Calculated properties

* K2MgTiO4 in Pca21: DFT (r2SCAN) optical dielectric constant calculated with r2SCAN 2.85
* La2C2N in C2/m: DFT (r2SCAN) volume per atom 17.8 Å³ per atom
* BaAg2GeS4 in I222, elements: metals: r2SCAN+rVV10 lowest E_f (antisite pair) 1.38 eV
* cubic Pa₂Pb₂O₇ in Fd3̄m, cubic: hybrid DFT (HSE06) calculated direct gap Eg^dir 2.72 eV